- rhombohedral Pb2BiI in R-3m: r²SCAN+rVV10 Pb–Bi nearest-neighbor distance 3.18 angstrom, Pb–I nearest-neighbor distance 3.48 angstrom
- tetragonal Sc5PtAl4 in P4/mmm: r²SCAN average volume per atom 18.9 Å³ per atom
- tetragonal NaLiS in P4/nmm: r²SCAN shifted to the HSE06 gap direct absorption onset at α = 1 μm⁻¹ 4.24 eV, calculated energy difference ΔE (absorption onset minus band gap) 0.03 eV, direct absorption onset at α = 10 μm⁻¹ 5.01 eV, direct contribution to the absorption coefficient at 589 nm 0.00 per μm, ideal solar conversion efficiency of a 0.5 micron thick PV cell without phonon-assisted absorption 0.0 %
- trigonal KPbVBr6 in P-31c: r²SCAN+U+rVV10 number of 3p electrons per potassium atom in filled states 6.0, occupied K 3p band center relative to the valence band maximum -12.47 eV, number of 6s electrons per lead atom in filled states 2.0, occupied Pb 6s band center relative to the valence band maximum -6.56 eV, number of 6p electrons per lead atom in filled states 1.4, number of 3d electrons per vanadium atom in filled states 3.4